| formula | symmetry | system | theory | remark | average electron effective mass [mₑ] |
|---|---|---|---|---|---|
| tetragonal ordered Hf0.5Ti0.5O2 | P-4m2 | - | DFT (PBEsol) | doubtful | 1.04 |
| orthorhombic barium lead oxide | - | uniaxial [100] strain of -1% | DFT (PBE) | doubtful: the gap is so narrow that the bands may be inverted | 0.68 |